crystal, symmetry, system, functional, remark, substitution energy E_sub [eV]
AlCo2Si2, P-3m1, "Ga dopant on a Si site, substituted fraction x = 1/18", HSE06, -, 0.70
Cu5Se2O, P2_1/m, "I dopant on a Se site, substituted fraction x = 1/8", PBEsol, -, 0.29
SrBa2O3, Fddd, "S dopant on an O site (site 1 of 2), substituted fraction x = 1/12", r2SCAN, doubtful, 1.49
Al12W, Im-3, "Sb dopant on a W site, substituted fraction x = 1/4", r2SCAN, doubtful, 3.64
RuMnNbTi, P4mm, "Re dopant on a Mn site, substituted fraction x = 1/8", r2SCAN, -, -0.59
NpYSb2, P4/mmm, "Zr dopant on a Np site, substituted fraction x = 1/8", MACE-MPA-0 (machine-learned potential), -, -0.81
chalcopyrite CuBSe2, I-42d, "Zn substituting for B, 1 in 8", r2SCAN, -, -0.91
Fr2CuF6, Fm-3m, "Zn substituting for Cu, 1 in 4", r2SCAN+rVV10, "doubtful: the cells may differ in a second way, such as a distortion that only some of them made, so their differences needn't come from the stated change", -0.67
Cu2AgPS4, Pmn2_1, "Sb dopant on a S site (site 1 of 3), substituted fraction x = 1/16", r2SCAN+D3(BJ)-ATM, -, 2.19
wolframite-type NiMoO4, P2/c, "Ir substituting for Ni, 1 in 4", r2SCAN, not the ground state, 2.21
Ni5Si2, P2/m, "Au dopant on a Ni site (11-fold site), substituted fraction x = 1/20", optB86b-vdW, doubtful: it includes the strain energy of another functional's geometry, 1.11
chalcopyrite GaInSb2, -, "Al dopant on an In site, substituted fraction x = 1/8", r2SCAN+rVV10, -, -0.02
spinel Ni2GeO4, -, "Ta dopant on a Ge site, substituted fraction x = 1/4", r2SCAN, -, -2.10
In4PAs2Sb, I-4, "N dopant on an As site (site 2 of 2), substituted fraction x = 1/8", HSE06, -, 2.38
PdRuGeSi, Pmn2_1, "Pb dopant on a Si site, substituted fraction x = 1/8", r2SCAN, doubtful, 2.24
GaCd2CuTe4, I-42m, "Al dopant on a Cd site, substituted fraction x = 1/8", LDA, doubtful: it includes the strain energy of another functional's geometry, 0.37